First-principles data

r²SCAN run on Hf0.5Zr0.5O2 in the polar orthorhombic Pca2_1 phase, (111) film, +2% biaxial strain, Hf16Zr16O64 SQS cell, homogeneous polarization switching via Pbcm with O crossing the cation planes (remark: the same calculation in r2SCAN+rVV10 missed its lab check; real films switch at far lower fields) finished: Ec (intrinsic, max. path slope, forward) = 16.7 MV/cm, intrinsic coercive field from the maximum slope of the switching path, backward = 16.8 MV/cm
LDA run on polar orthorhombic (Pca21) ZrO2 with Ge on 6.25% of the cation sites, (001) film at -2% biaxial strain, one quasi-random Zr30Ge2O64 cell, uniform polarization reversal through the tetragonal structure (remark: the same calculation in r2SCAN+rVV10 missed its lab check; real films switch at far lower fields) finished: Ec (intrinsic, max. path slope, forward) = 14.0 MV/cm, intrinsic coercive field from the maximum slope of the switching path, backward = 12.0 MV/cm
r²SCAN run on polar orthorhombic HfO2 (space group Pca2_1) with 3.12% of the cations replaced by Gd and 1.56% of the anions replaced by F, σ = 0, one Hf31GdO63F SQS supercell, coherent polarization reversal with polar/spacer layer exchange (remark: the same calculation in r2SCAN+rVV10 missed its lab check; another path to the same state is lower; real films switch at far lower fields) finished: Ec (intrinsic, max. path slope, forward) = 16.9 MV/cm, intrinsic coercive field from the maximum slope of the switching path, backward = 13.8 MV/cm
r²SCAN run on wurtzite-phase ZnO, (0001)-oriented film at 0% epitaxial strain, biaxial, uniform switching through the hexagonal layered (h-BN-type) phase (remark: the same calculation in r2SCAN+rVV10 missed its lab check; real films switch at far lower fields) finished: Ec (intrinsic, max. path slope, forward) = 28.5 MV/cm, intrinsic coercive field from the maximum slope of the switching path, backward = 28.4 MV/cm
PBEsol run on polar o-HfO2 with 6.25% of the cations replaced by Ti, (111) film, +1% biaxial strain, Hf30Ti2O64 SQS cell, homogeneous polarization switching via Pbcm with O crossing the cation planes (remark: the same calculation in r2SCAN+rVV10 missed its lab check; real films switch at far lower fields) finished: Ec (intrinsic, max. path slope, forward) = 16.9 MV/cm, intrinsic coercive field from the maximum slope of the switching path, backward = 17.7 MV/cm
r²SCAN+rVV10 run on Al0.75Sc0.25N (wurtzite), B content 8.33% of cation sites, (0001)-oriented film at -2% epitaxial strain, biaxial, one Al32Sc12B4N48 special quasirandom structure, uniform switching through the hexagonal layered (h-BN-type) phase (remark: this method missed its lab check; real films switch at far lower fields) finished: Ec (intrinsic, max. path slope, forward) = 28.9 MV/cm, intrinsic coercive field from the maximum slope of the switching path, backward = 26.2 MV/cm
PBEsol run on barium-doped HfO2 in the polar Pca2_1 phase, Ba on 3.12% of cation sites with compensating V_O on 1.56% of O sites, (111) epitaxial film, biaxial strain of -2%, alloy modelled by one Hf31BaO63 SQS, spatially uniform switching via a tetragonal structure (remark: the same calculation in r2SCAN+rVV10 missed its lab check; the tetragonal structure is no minimum here, so the path may pass by others; real films switch at far lower fields) finished: Ec (intrinsic, max. path slope, forward) = 21.7 MV/cm, intrinsic coercive field from the maximum slope of the switching path, backward = 11.2 MV/cm
r²SCAN run on charge-compensated Al/Ce co-doped polar orthorhombic ZrO2 (Pca2_1) with Al on 6.25% and Ce on 3.12% of cation sites and vacancies on 1.56% of O sites, no applied stress, one quasirandom Zr29Al2CeO63 supercell, single-domain homogeneous reversal by way of the T phase (P4_2/nmc) (remark: the same calculation in r2SCAN+rVV10 missed its lab check; real films switch at far lower fields) finished: Ec (intrinsic, max. path slope, forward) = 6.9 MV/cm, intrinsic coercive field from the maximum slope of the switching path, backward = 7.4 MV/cm